Computed values

With r2SCAN meta-GGA, we obtain for Al₂SSe₂ in Imm2 a reciprocal of the direction-averaged inverse hole effective mass of 1.257 m0.
Calculations on AuPSSe in P1 with MS-B86bl (remark: doubtful) yield a reciprocal of the direction-averaged inverse hole effective mass of 0.821 m0.
Calculations on SrPb4SeS4 in Imm2 with GAM (remark: doubtful) yield a reciprocal of the direction-averaged inverse hole effective mass of 0.311 m0.
With r2SCAN+D3(BJ), we obtain for BaCaO₆Se₂ in R3̄ a reciprocal of the direction-averaged inverse hole effective mass of 3.129 m0.
Calculations on AsBaNa in P4/nmm with r2SCAN meta-GGA yield a reciprocal of the direction-averaged inverse hole effective mass of 0.376 m0.
With rVV10, we obtain for CdI₂O₂Pb₂ in C2/m a reciprocal of the direction-averaged inverse hole effective mass of 1.175 m0, a Hill shear modulus of 15.50 GPa, a Hill Young's modulus E_H of 40.37 GPa and a ν (Hill average) of 0.303.
Calculations on CaMgP₂Sr in Cmc2₁ with r2SCAN meta-GGA yield a reciprocal of the direction-averaged inverse hole effective mass of 0.512 m0.
With DFT (PBEsol), we obtain for AgCsO₃Sn₂ in C2 a reciprocal of the direction-averaged inverse hole effective mass of 0.832 m0, a Hill shear modulus of 9.49 GPa, a Hill Young's modulus E_H of 24.31 GPa, a ν (Hill average) of 0.280 and a speed of sound (longitudinal, polycrystalline) of 2.367 km/s.
Calculations on O₉Sr₃W₂ in R3̄m with SOGGA11 (remark: doubtful) yield a reciprocal of the direction-averaged inverse hole effective mass of 1.611 m0.
With WC, we obtain for Bi₂S₂Se in Immm (remark: doubtful) a reciprocal of the direction-averaged inverse hole effective mass of 0.249 m0.
Calculations on Cd₃HgS₂Se₂ in R3m with r2SCAN meta-GGA yield a reciprocal of the direction-averaged inverse hole effective mass of 0.192 m0.
With r2SCAN meta-GGA, we obtain for BiCsS₂ in R3̄m a reciprocal of the direction-averaged inverse hole effective mass of 0.850 m0.
With r2SCAN meta-GGA, we obtain for CdMgP₂Sb₂Si₂ in C2 a reciprocal of the direction-averaged inverse hole effective mass of 0.242 m0, a maximum phonon frequency at Γ (simulation cell) of 434.4 cm-1 and a MgCdSi₂P₄–MgCdSi₂Sb₄ mixing energy (I4̄ endmembers as reference) of 55.30 meV/atom.
With DFT-LDA, we obtain for AgCuAl2Te4 in I-42m a reciprocal of the direction-averaged inverse hole effective mass of 0.209 m0.
Calculations on O₂SrZn in P3₁21 with vdW-DF3-opt2 yield a reciprocal of the direction-averaged inverse hole effective mass of 2.835 m0.
With DFT-LDA, we obtain for Hf₂IrO₈Ta in Cmm2 a reciprocal of the direction-averaged inverse hole effective mass of 1.701 m0.
With r2SCAN meta-GGA, we obtain for CdHg₂MgSSe₃ in Pm a reciprocal of the direction-averaged inverse hole effective mass of 0.240 m0, a maximum phonon frequency at Γ (simulation cell) of 321.0 cm-1 and a Cd₃MgSSe₃–Hg₃MgSSe₃ mixing energy (Pm endmembers as reference) of 4.987 meV/atom.
With r2SCAN meta-GGA, we obtain for As₂Cs₂Na₃Rb in R3̄m (remark: doubtful) a reciprocal of the direction-averaged inverse hole effective mass of 2.006 m0.
With WC, we obtain for CaCdBr2 in R-3m a reciprocal of the direction-averaged inverse hole effective mass of 0.634 m0, an elastic constant C11 of 21.45 GPa, an elastic constant C12 of 4.72 GPa, an elastic constant C13 of 1.88 GPa and an elastic constant C33 of 15.28 GPa.
With r2SCAN meta-GGA, we obtain for RbSbSn in P3m1 a reciprocal of the direction-averaged inverse hole effective mass of 0.252 m0.
Calculations on CsRbS in R3̄m with mBEEF (remark: doubtful) yield a reciprocal of the direction-averaged inverse hole effective mass of 3.208 m0.
With r2SCAN+D4, we obtain for AgCa₂I₆Li in R3 (remark: doubtful) a reciprocal of the direction-averaged inverse hole effective mass of 4.327 m0.
Calculations on Hg₂MgN₄W in I4̄2m with BLYP yield a reciprocal of the direction-averaged inverse hole effective mass of 2.980 m0.
With DFT-LDA, we obtain for LuNaO₆Sb₂ in R3 a reciprocal of the direction-averaged inverse hole effective mass of 1.785 m0.
With HSE06 hybrid DFT, we obtain for MgIn2ZnF6 in Fm-3m a reciprocal of the direction-averaged inverse hole effective mass of 1.374 m0.
Calculations on CaIn₂S₄ in Cccm with r2SCAN+D3(BJ)-ATM yield a reciprocal of the direction-averaged inverse hole effective mass of 0.733 m0.
With DFT-LDA, we obtain for CdMgS₄Zn₂ in Amm2 a reciprocal of the direction-averaged inverse hole effective mass of 0.409 m0.
With DFT (PBEsol), we obtain for Ag₂AlGaS₄ in I4̄ a reciprocal of the direction-averaged inverse hole effective mass of 0.525 m0, a Hill shear modulus of 21.32 GPa, a Hill Young's modulus E_H of 58.32 GPa, a maximum phonon frequency at Γ (simulation cell) of 425.8 cm-1, an AgGaS₂–AgAlS₂ mixing energy (I4̄2d endmembers as reference) of 1.342 meV/atom and a ν (Hill average) of 0.368.
Calculations on Ba₂CaO₉SrTa₂ in P3̄m1 with r2SCAN+D3(BJ) yield a reciprocal of the direction-averaged inverse hole effective mass of 1.457 m0 and a maximum phonon frequency at Γ (simulation cell) of 856.5 cm-1.
Calculations on GeO₈SiSn₂ in C2/m with mTASK yield a reciprocal of the direction-averaged inverse hole effective mass of 1.396 m0.
Calculations on Ag₃NaSe₄Si in P4̄3m with SCAN yield a reciprocal of the direction-averaged inverse hole effective mass of 0.645 m0.
With SCAN+rVV10, we obtain for Li2YGaTe4 in I-4 (remark: doubtful) a reciprocal of the direction-averaged inverse hole effective mass of 3.235 m0.